Simulation summary

LDA on r²SCAN+rVV10 geometries predicts that a free-standing (001) film of 6 cation layers cut from polar orthorhombic (Pca21) HfO2 (polar axis c, 1×2 cell, with 2 × (OH⁻ added on the positive face and H⁺ added on the negative face), doped with 2 In for Hf and 1 O vacancy per 52 Å² cell, dopants in the outermost cation layer at the polarization's positive face) (remark: the same calculation in r2SCAN+rVV10 missed its lab check; includes a lasting rearrangement of the host) has a segregation energy from the film's middle (negative if favorable) of -0.207 eV per In.